DFT results

- SiC (F-43m), O_C at the C core of the Lomer edge dislocation, Burgers vector 1/2⟨110⟩, line along ⟨110⟩, glide plane (001), core structure: 5/7 ring, one defect per 12.3 Å of line: r2SCAN (remark: this method missed its lab check in Si; may be much too strong, as the cell's other dislocations add to the shear; the crystal between the cell's cores is strongly sheared) segregation energy to the dislocation with EF at VBM + 0.34 eV, sign chosen so that positive means attraction 1.17 eV, segregation energy to the dislocation with EF at VBM + 1.66 eV, sign chosen so that positive means attraction 1.76 eV
- Si (Fd-3m), gallium interstitial at the Lomer edge dislocation, Burgers vector 1/2⟨110⟩, line along ⟨110⟩, glide plane (001), core structure: 5/7 ring, one defect per 15.4 Å of line: HSE06 on r2SCAN geometries (remark: the same calculation in r2SCAN missed its lab check; the crystal between the cell's cores is strongly sheared) defect–dislocation interaction energy at defect charge q = +1, with attraction counted as positive 1.49 eV
- GaAs (F-43m), Zn_Ga at the Ga core of the perfect 60° dislocation, Burgers vector 1/2⟨110⟩, line along ⟨110⟩, glide plane (111), core structure: glide set, with a 5/7 ring and a single period, one defect per 16.0 Å of line: HSE06 on r2SCAN geometries (remark: the same calculation in r2SCAN missed its lab check in Si; includes the potential of a charged line, which depends on the cell) defect–dislocation interaction energy at defect charge q = -1, with attraction counted as positive 0.37 eV